formula	system	method	result
vacancy-compensated Y-doped Hf0.5Zr0.5O2 (monoclinic, P21/c) with 6.25% Y on cation sites and 1.56% vacancies on O sites	clamped to the polar phase's (001) plane at -1% biaxial strain, in its own lowest orientation, one quasi-random Hf15Zr15Y2O63 cell	r2SCAN+rVV10	mean Bader charge of Y 2.24 e; mean Bader charge of Hf 2.71 e; mean Bader charge of Zr 2.67 e; mean Bader charge of O -1.35 e
P42/nmc-phase ZrO2 whose cation sites are 6.25% Y and whose O sites are 1.56% vacant, the vacancies compensating the dopant	clamped to the polar phase's (001) plane at +1% biaxial strain, in its own lowest orientation, one quasi-random Zr30Y2O63 cell	r2SCAN+rVV10	mean Bader charge of Y 2.27 e; mean Bader charge of Zr 2.69 e; mean Bader charge of O -1.35 e